Sr₂ZrRuO₆ (P4/mmm, No. 123), at p = 2 GPa by AM05 (remark: doubtful) => near-E_F spin polarization 5.32 %
Heusler VMn₂Al by r2SCAN (remark: doubtful: the average over energy may be far from the value at the Fermi level itself, and can even change the other way) => near-E_F spin polarization 4.14 %
erbium antimonide (ErSb) (Fm-3m, No. 225), cell parameters taken from ErAs by TPSS => near-E_F spin polarization -93.24 %, largest on-site spin moment 2.658 Bohr magnetons [measured: unstrained ErSb (rock salt): ordered moment 7 μB (for Er)]
MgCo₃O₄ (P3m1, No. 156) by PBEsol (remark: doubtful) => near-E_F spin polarization -72.15 %